breithauptite (NiSb) (P63/mmc), (11-23) surface, no spin | r²SCAN | electron work function 4.64 eV